First-principles data

Q: What does HSE06 on r2SCAN geometries give for a Ga atom (bonded to 4 O; 3.08 Å from the defect) at interstitial H (charge -1; as H on metal; nearest metals Ga at 1.6 Å, Zn at 2.0 Å, Zn at 2.4 Å, Ga at 3.1 Å and Zn at 3.1 Å) in amorphous InGaZnO4 (cooled at 3 K/ps) (remark: such values missed their lab check; a learned potential made the glass; usually not the lowest form at this charge)?
A: The ⁷¹Ga quadrupole coupling constant (C_Q) is 19.5 MHz.

Q: What does r2SCAN meta-GGA give for a Ga atom (bonded to 5 O at 1.83 to 2.00 Å) in amorphous In-Ga-Zn oxide (In:Ga:Zn = 2:1:1) (defect-free, quenched sample 4) (remark: such values missed their lab check; a learned potential made the glass; the sign means little, as η is near 1)?
A: The ⁷¹Ga quadrupole coupling constant (C_Q) is 12.5 MHz and the quadrupolar asymmetry is 0.91.